{"formula": "tetragonal yttrium chromium iron silicide (YCrFeSi2)", "sg": "I-4m2", "xc": "DFT (r2SCAN)", "theoretical density [g/cm3]": 5.30, "atomization energy per atom [eV per atom]": 4.86, "DOS at EF [per eV per atom]": 0.39}
{"formula": "tetragonal thallium indium selenide", "xc": "r2SCAN+rVV10", "theoretical density [g/cm3]": 7.11, "ΔE vs. competing phases [meV per atom]": -41, "atomization energy per atom [eV per atom]": 3.27, "measured": "density = 7.18 g/cm³ (tetragonal, single crystal, 293 K)"}
{"formula": "rhombohedral zirconium(II) chloride", "sg": "R3m", "xc": "DFT (PBE)", "theoretical density [g/cm3]": 3.55, "ΔE vs. competing phases [meV per atom]": -62, "atomization energy per atom [eV per atom]": 4.73}
{"formula": "monoclinic CdPoO3", "sg": "Cc", "xc": "DFT (PBEsol)", "theoretical density [g/cm3]": 8.37}
{"formula": "Al2Te5", "sg": "C2/m", "xc": "r2SCAN+rVV10", "theoretical density [g/cm3]": 5.05, "ΔE vs. competing phases [meV per atom]": -8, "atomization energy per atom [eV per atom]": 3.24}
{"formula": "Ni2ZrSb", "sg": "P63/mmc", "xc": "DFT (PBE)", "theoretical density [g/cm3]": 8.49, "ΔE vs. competing phases [meV per atom]": -15, "atomization energy per atom [eV per atom]": 5.16, "DOS at EF [per eV per atom]": 0.77}
{"formula": "trigonal La2H2Se", "sg": "P-3m1", "xc": "DFT (r2SCAN)", "theoretical density [g/cm3]": 5.80, "ΔE vs. competing phases [meV per atom]": -21, "atomization energy per atom [eV per atom]": 4.38, "DOS at EF [per eV per atom]": 0.19}
{"formula": "tetragonal potassium sodium titanium sulfide (K2Na2TiS4)", "sg": "P-4", "xc": "DFT (r2SCAN)", "theoretical density [g/cm3]": 2.08, "ΔE vs. competing phases [meV per atom]": 47, "atomization energy per atom [eV per atom]": 3.73}
{"formula": "tetragonal erbium nickel germanide (ErNi2Ge2)", "sg": "I4/mmm", "xc": "DFT (PBE)", "theoretical density [g/cm3]": 8.89, "ΔE vs. competing phases [meV per atom]": -37, "DOS at EF [per eV per atom]": 0.65}
{"formula": "HoMg3Cu2Ag2", "sg": "Pn-3m", "case": "no spin", "xc": "DFT (r2SCAN)", "theoretical density [g/cm3]": 6.57, "DOS at EF [per eV per atom]": 0.535}
{"formula": "tetragonal YRhIn5 intermetallic", "sg": "P4/mmm", "xc": "DFT (r2SCAN)", "theoretical density [g/cm3]": 7.97, "ΔE vs. competing phases [meV per atom]": -24, "atomization energy per atom [eV per atom]": 3.62, "DOS at EF [per eV per atom]": 0.30}
{"formula": "Rb2Li3Mn3O8", "sg": "P222", "xc": "r2SCAN+U", "theoretical density [g/cm3]": 2.99}
{"formula": "hexagonal Hf5Ga3 intermetallic", "sg": "P63/mcm", "xc": "DFT (PBE)", "theoretical density [g/cm3]": 11.56, "ΔE vs. competing phases [meV per atom]": -12, "atomization energy per atom [eV per atom]": 5.43, "DOS at EF [per eV per atom]": 0.95}
{"formula": "monoclinic yttrium iron arsenide (Y8Fe2As9)", "sg": "C2/m", "xc": "DFT (PBE)", "theoretical density [g/cm3]": 5.69, "ΔE vs. competing phases [meV per atom]": 45, "atomization energy per atom [eV per atom]": 4.99, "DOS at EF [per eV per atom]": 0.25}
{"formula": "NiF3", "sg": "P312", "xc": "DFT (r2SCAN)", "theoretical density [g/cm3]": 3.76, "ΔE vs. competing phases [meV per atom]": 64, "atomization energy per atom [eV per atom]": 3.71}
{"formula": "Nb5Se4", "sg": "I4/m", "xc": "DFT (r2SCAN)", "theoretical density [g/cm3]": 7.60, "ΔE vs. competing phases [meV per atom]": 12, "atomization energy per atom [eV per atom]": 5.50, "DOS at EF [per eV per atom]": 0.54}